Computed values

## Na3Sr2EuBiSb2 (Amm2, orthorhombic)
r2SCAN+rVV10 results
quadrupole coupling size (Eu): 232 MHz
highest NQR line (Eu): 69.6 MHz
field gradient Vzz (Bi): -21.1 ×10²¹ V/m²
field gradient's asymmetry (Bi): 0.19
quadrupole coupling size (Bi): 215 MHz
highest NQR line (Bi): 35.8 MHz

## Sr3Mn2Cu2P4 (P-3m1)
r2SCAN results
nearest neighbours (Cu–P): 2.38 Å
nearest neighbours (Mn–P): 2.40 Å
nearest neighbours (Sr–P): 3.09 Å

## Ca2YZn4Si4 (Immm, orthorhombic)
r2SCAN results
interband ε2 (0.5 eV): 22
interband ε2 (0.75 eV): 14
interband ε2 (1 eV): 13
interband ε2 (1.25 eV): 13
interband ε2 (1.5 eV): 15
interband ε2 (2 eV): 15

## Li4P4O8N4H4·4H2O (P-1, triclinic)
r2SCAN results
electron density of states mass: 0.59 m_e
effective density of conduction states at 300 K: 1.1e+19 per cm³
distance to the next conduction band: 1.67 eV
hole mass: 48 m_e
hole density of states mass: 18 m_e
effective density of valence states at 300 K: 1.9e+21 per cm³

## NiPd5Pt6 (Immm, orthorhombic)
HSE06 results
calculated band gap: 0.0 eV

## Sc4BiSb2 (I-42d, tetragonal)
r2SCAN results
mean Bader charge (Sc): 1.39 e
mean Bader charge (Bi): -1.75 e
mean Bader charge (Sb): -1.90 e

## La2MgGa7 (P-4m2)
r2SCAN results
electrons per atom (filled shells, Ga 4p): 2.2
band centre from the Fermi level (filled shells, Ga 4p): -3.56 eV

## Cu2ZnO4 (I4_1/amd, tetragonal)
r2SCAN results
field gradient Vzz (Cu): -17.5 ×10²¹ V/m²
field gradient's asymmetry (Cu): 0.12
quadrupole coupling size (Cu): 93.3 MHz
highest NQR line (Cu): 46.8 MHz
field gradient Vzz (Zn): -2.03 ×10²¹ V/m²
field gradient's asymmetry (Zn): 0.00